Calculated properties

Crystal, Space group, System, Functional, Remark, Result
diamond cubic Si, Fd-3m, "Sn on Si's site next to interstitial N, charge -1, Cs symmetry, local vibrational mode: the 3rd highest of 3, mostly of atoms other than the defect's N", DFT (r2SCAN), -, wave number within the harmonic approximation 548 cm^-1; harmonic wavenumber for a supercell of 64 lattice sites with single-k-point sampling 551 cm^-1
low-cristobalite SiO2(101) (single-silanol coverage: 4.9 nm⁻²), -, "band of the rock of CH3 bonded to N (the 3rd highest in wavenumber of 3 such; 2 modes per cell) at the reacting site after the step O-H* + Mo(NtBu)2(NMe2)2 → O-Mo(NtBu)2(NMe2)* + HNMe2, 1.6 nm² per periodic cell", r2SCAN+rVV10, such values missed their lab check in r2SCAN+rVV10; the product may have lower forms, intensity-weighted band centre (harmonic) 1066 cm^-1; harmonic frequency of the deuterated isotopologue (D replacing H) 827 cm^-1